Simulation summary

| Crystal | Space group | System | Method | Remark | Result |
|---|---|---|---|---|---|
| ordered Ta₀.₇₅Nb₀.₂₅Cr₂ | P4̄m2, no. 115 | - | PET-OMat-S (machine-learned potential) | - | V/N 14 A^3/atom |
| Ta₁₁Ru(0 0 1) surface | Immm, no. 71 | 20.6 Å slab | r2SCAN | - | work function Φ 4.8 eV |
| TiPd₆Bi | P4/mmm, no. 123 | neutral vacancy on the titanium sublattice, 32-atom simulation cell, with respect to the elemental phases | HSE06 | doubtful: it includes the strain energy of another functional's geometry | energy of formation 3.2 eV |
| ordered Hf₀.₅Ti₀.₅Ge₂ | C2/m, no. 12 | - | LDA | doubtful: it includes the strain energy of another functional's geometry | E_f -0.4 eV atom⁻¹ |
| Mg₄Sc₆HfZr | I4/mmm, no. 139 | - | PET-MAD-S 1.6 (machine-learned potential) | - | aggregate shear-wave velocity VS 2.571 km s⁻¹; θD from elastic constants 297.5 K |
| Mo₄GaGeC₂ | P6̄m2, no. 187 | antimony-for-germanium substitution, 1 out of 4 | PBEsol | - | near-Fermi-level density of states (DOS, window half-width ≈ 0.4 eV) 0.580 states/eV per atom |
| Pd₅Cu₂Sb | Fmmm, no. 69 | bismuth-for-antimony substitution, 1 out of 4 | LDA | doubtful: it includes the strain energy of another functional's geometry | substitutional energy 0.9 eV |
| GeSi₁₁ | R3, no. 146 | indium-for-germanium substitution, 1 out of 4 | r2SCAN | doubtful | substitutional energy 1.2 eV |
| BaTi₂Nb₂O₆ | P4/mmm, no. 123 | neutral native oxygen interstitial, cell size N_atoms = 33 | r2SCAN+D3(BJ)-ATM | - | calculated ε(lowest unoccupied) − ε(highest occupied) 0.000 eV |
| Li₃TaSSe₃ | R3m, no. 160 | arsenic-for-selenium substitution, 1 out of 12 | HSE06 | - | calculated largest gap near EF 1.811 eV; calculated ε(lowest unoccupied) − ε(highest occupied) 1.169 eV; total spin magnetic moment of the cell 1 μB; largest local spin magnetic moment μ_spin 0.381 μB |
| InAl3As2Sb2 | Cmm2 | neutral As vacancy, 32-atom cell, from the pure elements | HSE06 | doubtful: it includes the strain energy of another functional's geometry | energy of formation 3.7 eV |
| Ba₃Pt₇B₂ | C2/m, no. 12 | gallium-for-boron substitution, 1 out of 6 | r2SCAN+SOC | - | near-Fermi-level density of states (DOS, window half-width ≈ 0.4 eV) 0.287 states/eV per atom |
| InGa2AlAs4 | C2/m | - | PBEsol | - | a-axis lattice constant 14.36 Å; b 3.768 Å; c-axis length 6.529 Å |
| YCuAs₂(1 0 0) surface | I4/mmm, no. 139 | 3.9 Å slab | r2SCAN | - | γ_surf 1.0 J/m² |
| InAl₄PAs₄ | Imm2, no. 44 | silicon-for-aluminum substitution (site 2 of 4), 1 out of 20 | r2SCAN | doubtful | substitutional energy 2.1 eV |
| Mg₄Zr₄Pd₃Pt₅ | Cm, no. 8 | - | HSE06 | - | V/N 18 A^3/atom |